Computed values

* tetragonal Au2Y (I4/mmm, #139), (110)-oriented surface: r2SCAN workfunction 3.76 eV
* trigonal C2Y3 (P-3m1, #164): r2SCAN+D4 net magnetization 0.00 μB per atom
* hexagonal AlMnPt (P63/mmc, #194), (11-20)-oriented surface: r2SCAN workfunction 4.74 eV
* LuRh3B2 (P6/mmm): r2SCAN crystal density 10.88 g/cm^3, E_compound − E_competing phases 2 meV per atom, atomization energy per atom 6.27 eV atom⁻¹, electronic DOS g(EF) 0.35 per eV per atom
* triclinic S2SbTe (P1, #1): vdW-DF-cx crystal density 4.73 g/cm^3, E_compound − E_competing phases 120 meV per atom
* Sc3AlN2 (P63/mmc): r2SCAN ΔEf -1.57 eV atom⁻¹
* thallium indium disulfide-III: r2SCAN shallow-donor binding energy in the hydrogenic effective-mass approximation 4.6 meV, effective donor Bohr radius aD 47.1 Å, effective static dielectric constant seen by a point charge 33.6
* ScGa7Se20 (Cm), (20-1) surface: r2SCAN+rVV10 E_surf 0.16 J m-2
* tetragonal Cd8Ge3HfP16Sn4 (I-4, #82): r2SCANh net magnetization 0.00 μB per atom
* Ruddlesden-Popper Ba2O4Zr: G0W0 with the Bethe-Salpeter equation (from r2SCAN) (remark: estimated for the indirect exciton, with the direct one at 4.91 eV) theoretical optical gap E_opt from G_0W_0 plus the Bethe-Salpeter equation 4.74 eV
* L10 MnPd (P4/mmm), (101) surface: RPBE non-dissociative O2 adsorption energy with the RPBE functional -1.35 eV
* rhombohedral HfN2Y (R-3m, #166): LDA atomic volume 12.3 Å³/atom
* Ca2RhZn3 (R-3m), (11-23) surface: r2SCAN workfunction 3.00 eV
* tetragonal Au2O8Sr5 (I4/mmm, #139): HSE06 theoretical direct band gap 2.97 eV, theoretical SOC-corrected band gap 2.95 eV
* defect chalcopyrite cadmium indium telluride, (110)-oriented surface: r2SCAN (remark: on (110), next to In and Te) final-state energy for H2 dissociation onto adjacent sites (r2SCAN) 1.13 eV
* Y6PdTe2 (Pnma): r2SCAN+rVV10 ΔEf -0.93 eV atom⁻¹
* BeGeAsP (Cc), Cr on Ge's site: the study of a defect (r2SCAN, against HSE06's band edges) energy of formation of the defect with the Fermi energy at the gap centre, in the growth limit that favours it 1.36 eV
* orthorhombic ordered GeTe0.8S0.2 (Imm2, #44): r2SCAN+rVV10 crystal density 5.82 g/cm^3, E_compound − E_competing phases 73 meV per atom, atomization energy per atom 3.38 eV atom⁻¹
* tetragonal MoNb4SiSn2 (I4/mcm, #140), (001)-oriented surface: r2SCAN workfunction 4.07 eV
* C15 Mo2Zr: r2SCAN theoretical energy band gap 0.00 eV; vs measured: band gap = 0 eV (Laves, a metal, no gap)
* TaNb3Ni2 (Fmm2): r2SCAN atomic volume 15.6 Å³/atom
* cubic AgCu7 (Fm-3m, #225), (331)-oriented surface: r2SCAN E_surf 1.56 J m-2
* La4Ru2I (R-3m): r2SCAN+rVV10 ΔEf -0.58 eV atom⁻¹
* chalcopyrite magnesium silicon arsenide (I-42d, #122): derived from a search for surface states (r2SCAN) (remark: may differ on a face or cut of like energy) semi-local surface gap normalised to the bulk value, Eg,surf/Eg,bulk 71 %
* tetragonal B2C2Y (P4/mbm, #127), (112)-oriented surface: PBEsol workfunction 2.68 eV
* NASICON-type As3NaO12Ti2: r2SCAN atomic volume 14.0 Å³/atom
* hexagonal WSe2 (tungsten diselenide) (P63/mmc, #194), Cd(i) center: the study of a defect (r2SCAN+rVV10, against HSE06's band edges) energy of formation of the defect with the Fermi energy at the gap centre, in the growth limit that favours it 3.29 eV, interstitial formation energy at mid-gap (elemental reference) 2.76 eV
* tetragonal Ga2O6Sr3 (I4/mmm, #139): r2SCAN ε∞ (r2SCAN) 3.78
* Ti3C2P (P63/mmc), (10-12) surface: r2SCAN E_surf 2.18 J m-2
* orthorhombic BiLaSe3 (Pnma, #62): r2SCAN+rVV10 ΔEf -1.37 eV atom⁻¹
* Cu2In2TeS3 (C2): r2SCAN atomic volume 23.2 Å³/atom
* tetragonal Ac2Bi9Sr (P4/mmm, #123): r2SCAN+rVV10 Wulff shape elongation 1.01, degree of flatness of the equilibrium particle shape 1, Wulff area fraction of the main facet family 39 %, mean specific surface energy of the Wulff polyhedron 0.634 J m-2, nanoparticle formation energy (size 5 nm) -0.434 eV atom⁻¹, Wadell sphericity of the Wulff polyhedron 0.95